Calculated properties

When SnSbAsSe (R3m, rhombohedral) is calculated with r2SCAN+rVV10, the DOS-weighted average of E − E_VBM over occupied Sb 5p states is -2.84 eV, the electron occupation of the 4s subshell per arsenic atom is 1.8, the DOS-weighted average of E − E_VBM over occupied As 4s states is -10.24 eV, the electron occupation of the 4p subshell per arsenic atom is 3.4, the DOS-weighted average of E − E_VBM over occupied As 4p states is -2.69 eV and the electron occupation of the 4p subshell per selenium atom is 4.4.

When LuSeI (Pmmn, orthorhombic) is calculated with r2SCAN+rVV10, the DOS-weighted average of E − E_VBM over occupied I 5p states is -1.68 eV.

We ran r2SCAN+rVV10 on CdGaSbTe (R3m, rhombohedral) and found that its DOS-weighted average of E − E_VBM over occupied Sb 5s states is -9.27 eV, its electron occupation of the 5p subshell per antimony atom is 3.6, its DOS-weighted average of E − E_VBM over occupied Sb 5p states is -2.42 eV, its electron occupation of the 5s subshell per tellurium atom is 1.8, its DOS-weighted average of E − E_VBM over occupied Te 5s states is -11.33 eV and its electron occupation of the 5p subshell per tellurium atom is 4.8.

When InSiAs (Imm2) is calculated with r2SCAN+rVV10, the DOS-weighted average of E − E_VBM over occupied As 4s states is -11.15 eV, the electron occupation of the 4p subshell per arsenic atom is 3.7 and the DOS-weighted average of E − E_VBM over occupied As 4p states is -3.13 eV.

We ran r2SCAN+rVV10 on Ag3SnCl7 (Cm) and found that its DOS-weighted average of E − E_VBM over occupied Cl 3p states is -2.94 eV.

We ran r2SCAN+rVV10 on NaTl2AgSe2 (Ibam, orthorhombic) and found that its DOS-weighted average of E − E_VBM over occupied Se 4p states is -1.97 eV.

When Ba3Bi2Se6 (C2/m) is calculated with r2SCAN+rVV10, the DOS-weighted average of E − E_VBM over occupied Se 4p states is -1.39 eV.

When Ga6Cr4Se15 (Cm, monoclinic) is calculated with r2SCAN meta-GGA, the DOS-weighted average of E − E_VBM over occupied Se 4p states is -2.88 eV.

When Mn2Ga2S5 (P-3m1) is calculated with r2SCAN+rVV10, the DOS-weighted average of E − E_VBM over occupied S 3p states is -3.90 eV.

We ran r2SCAN+rVV10 on Rb2BaUSe4 (P2/m, monoclinic) and found that its DOS-weighted average of E − E_VBM over occupied U 5f states is -0.82 eV, its electron occupation of the 4p subshell per selenium atom is 4.9 and its DOS-weighted average of E − E_VBM over occupied Se 4p states is -2.11 eV.

We ran r2SCAN+rVV10 on K2MnZr2Te6 (C2/m) and found that its DOS-weighted average of E − E_VBM over occupied Te 5s states is -10.79 eV, its electron occupation of the 5p subshell per tellurium atom is 4.7 and its DOS-weighted average of E − E_VBM over occupied Te 5p states is -2.37 eV.

When AuPaCl6 (P-1) is calculated with r2SCAN+rVV10, the DOS-weighted average of E − E_VBM over occupied Cl 3p states is -2.20 eV.

When CsMnAmSe3 (Cmcm, orthorhombic) is calculated with r2SCAN+rVV10, the DOS-weighted average of E − E_VBM over occupied Am 5f states is -0.85 eV, the electron occupation of the 4p subshell per selenium atom is 4.8 and the DOS-weighted average of E − E_VBM over occupied Se 4p states is -2.42 eV.

When Rb2NiWS4 (Fddd, orthorhombic) is calculated with r2SCAN+rVV10, the DOS-weighted average of E − E_VBM over occupied S 3p states is -3.78 eV.

We ran r2SCAN+rVV10 on Rb2Na3TlI6 (C2/m, monoclinic) and found that its DOS-weighted average of E − E_VBM over occupied I 5p states is -1.23 eV.

We ran r2SCAN+rVV10 on Tl2CuI3 (Pnnm, orthorhombic) and found that its DOS-weighted average of E − E_VBM over occupied I 5p states is -2.34 eV.

When MnAs2S4 (C2/m, monoclinic) is calculated with r2SCAN+rVV10, the DOS-weighted average of E − E_VBM over occupied S 3p states is -3.39 eV.

We ran r2SCAN meta-GGA on MgHgSi2As4 (I-4, tetragonal) and found that its DOS-weighted average of E − E_VBM over occupied As 4p states is -2.67 eV.

We ran r2SCAN+rVV10 on BaLaAgS3 (C2/m) and found that its DOS-weighted average of E − E_VBM over occupied La 4f states is -1.52 eV, its electron occupation of the 3p subshell per sulfur atom is 5.0 and its DOS-weighted average of E − E_VBM over occupied S 3p states is -2.05 eV.

When KAgThS3 (Cmcm, orthorhombic) is calculated with r2SCAN+rVV10, the DOS-weighted average of E − E_VBM over occupied Th 5f states is -1.09 eV, the electron occupation of the 3p subshell per sulfur atom is 4.7 and the DOS-weighted average of E − E_VBM over occupied S 3p states is -1.79 eV.

When Gd2H2I3Br (P3m1, trigonal) is calculated with r2SCAN+rVV10, the DOS-weighted average of E − E_VBM over occupied I 5p states is -1.72 eV, the electron occupation of the 4p subshell per bromine atom is 5.3 and the DOS-weighted average of E − E_VBM over occupied Br 4p states is -2.63 eV.

When CsHgUBr6 (P-31c, trigonal) is calculated with r2SCAN+U, the DOS-weighted average of E − E_VBM over occupied U 5f states is -1.73 eV, the electron occupation of the 4p subshell per bromine atom is 5.3 and the DOS-weighted average of E − E_VBM over occupied Br 4p states is -2.29 eV.

When LaHBr2 (P63/mmc, hexagonal) is calculated with r2SCAN+rVV10, the DOS-weighted average of E − E_VBM over occupied Br 4p states is -1.50 eV.

We ran r2SCAN+U+rVV10 on LaFe2Br8 (Cm, monoclinic) and found that its DOS-weighted average of E − E_VBM over occupied Br 4p states is -2.14 eV.